Computed values

Crystal  System  Method  Remark  Thermochemical threshold at 0 K [eV]
the gas-phase dissociative ionization e⁻ + SnH3(NH2) → SnH2(NH2)⁺ + H + 2 e⁻  -  PBE0-D3(BJ)//ωB97X-D3(BJ)  not checked against measurements  9.90
gas-phase dissociative ionization e⁻ + GeMe3(NHtBu) → GeMe3⁺ + NHtBu + 2 e⁻  -  r²SCAN-D4//ωB97X-D3(BJ)  not checked against measurements  9.60
CO⁺ + Mo(CO)(N2) + 2e⁻ fragmentation channel of gas-phase Mo(CO)2(N2) under electron impact  -  r²SCAN-D4//ωB97X-D3(BJ)  not checked against measurements; a ground state's spin is unsure  16.33
gas-phase dissociative ionization e⁻ + Mg(NHMe)2 → Mg(NHMe)⁺ + NHMe + 2 e⁻  -  B2GP-PLYP-D3(BJ)//ωB97X-D3(BJ)  not checked against measurements  10.15
gas-phase reaction e + SF$_{3}$Cl → SF$_{2}$Cl + F⁺ + 2e  -  ωB97M-V//ωB97X-D3(BJ)  not checked against measurements  21.23
reaction CF$_{3}$SH(g) + e⁻ → CF$_{2}$SH(g) + F⁻(g)  parent molecule: trifluoromethanethiol  r²SCAN-D4//ωB97X-D3(BJ)  not checked against measurements  1.74
gas-phase dissociative ionization e⁻ + SiCpH3 → SiCpH2 + H⁺ + 2 e⁻  -  PBE0-D3(BJ)//ωB97X-D3(BJ)  not checked against measurements  17.31
the gas-phase dissociative ionization e⁻ + B(GeH3)Cl2 → B(GeH3)Cl + Cl⁺ + 2 e⁻  -  r²SCAN-D4//ωB97X-D3(BJ)  not checked against measurements  18.00
electron-induced heterolytic cleavage GeF$_{4}$ → GeF$_{3}$⁺ + F⁻ in the gas phase  -  B2GP-PLYP-D3(BJ)//ωB97X-D3(BJ)  not checked against measurements  12.01
gas-phase dissociative electron attachment e⁻ + IrCp(PF3) → Ir(PF3)⁻ + Cp  -  B2GP-PLYP-D3(BJ)//ωB97X-D3(BJ)  not checked against measurements; a ground state's spin is unsure  1.87
gas-phase dissociative ionization e⁻ + EtPO3H2 → CH3CH2P(O)OH⁺ + OH + 2 e⁻  parent molecule: ethylphosphonic acid  ωB97M-V//ωB97X-D3(BJ)  not checked against measurements  12.40
the gas-phase dissociative electron attachment e⁻ + PtBr(CO)2 → Pt(CO)2⁻ + Br  -  PBE0-D3(BJ)//ωB97X-D3(BJ)  not checked against measurements  0.67
gas-phase reaction e + GeCl$_{2}$Br$_{2}$ → GeClBr$_{2}$ + Cl⁺ + 2e  -  PBE0-D3(BJ)//ωB97X-D3(BJ)  not checked against measurements  16.59
gas-phase dissociative ionization e⁻ + InHMe2 → InMe2⁺ + H + 2 e⁻  -  ωB97M-V//ωB97X-D3(BJ)  not checked against measurements  8.87
the gas-phase dissociative ionization e⁻ + Sb(vinyl)3 → Sb(vinyl)2⁺ + C2H3 + 2 e⁻  -  CCSD(T)//ωB97X-D3(BJ)  not checked against measurements  9.95
the gas-phase dissociative ionization e⁻ + SeH(NMe2) → SeH⁺ + NMe2 + 2 e⁻  -  CCSD(T)//ωB97X-D3(BJ)  not checked against measurements  11.80
the gas-phase ion-pair formation e⁻ + MnBr(CO)3 → MnBr(CO)2⁻ + CO⁺ + e⁻  -  r²SCAN-D4//ωB97X-D3(BJ)  not checked against measurements; the double hybrid and the other functionals disagree; a ground state's spin is unsure  13.39
gas-phase ion-pair formation e⁻ + 1,3-C4F6 → CF2CFCCF2⁺ + F⁻ + e⁻  parent molecule: hexafluoro-1,3-butadiene  B2GP-PLYP-D3(BJ)//ωB97X-D3(BJ)  not checked against measurements  9.52
the gas-phase dissociative electron attachment e⁻ + Ru(CO)2(CNMe) → Ru(CO)(CNMe)⁻ + CO  CNMe: methyl isocyanide  B2GP-PLYP-D3(BJ)//ωB97X-D3(BJ)  not checked against measurements  0.79
gas-phase ion-pair formation e⁻ + InMe2(NCO) → InMe2⁺ + NCO⁻ + e⁻  -  CCSD(T)//ωB97X-D3(BJ)  not checked against measurements  6.51
gas-phase dissociative electron attachment e⁻ + Nb(NtBu)(NEt2)2 → Nb(NtBu)(NEt2)⁻ + NEt2  -  r²SCAN-D4//ωB97X-D3(BJ)  not checked against measurements; a ground state's spin is unsure  3.07
gas-phase dissociative electron attachment e⁻ + HfCp(OMe)2 → Hf(OMe)2 + Cp⁻  -  r²SCAN-D4//ωB97X-D3(BJ)  not checked against measurements  2.82
electron-attachment-induced fragmentation of vapor-phase SnH$_{2}$Cl into SnHCl⁻ and neutral H  -  PBE0-D3(BJ)//ωB97X-D3(BJ)  not checked against measurements  0.13
the gas-phase dissociative electron attachment e⁻ + RhFCl2 → RhCl2 + F⁻  -  CCSD(T)//ωB97X-D3(BJ)  not checked against measurements  -0.44